Computed values

compound & case & functional & remark & result \\
\hline
2H-MoS$_2$ & Cr at the Mo position & DD-RSH-CAM & less sure for a partly filled d or f shell; this method missed its lab check & (-/0) CTL below the CBM 0.61 eV \\
H at an interstitial site in amorphous In-Hf-Zn oxide (In:Hf:Zn = 3:1:2 at. ratio) & realization no. 5 of the 145-atom cell & HSE & a learned potential made the glass; not checked against measurements; the RPA puts such levels lower in energy & (+1/-1) transition level below the conduction band minimum (most stable site for each charge state, hydride only for charge -1) -0.62 eV; energy separation E$_C$ − E$_T$ for the +1/-1 transition between the lowest-energy sites of the two charge states -0.19 eV \\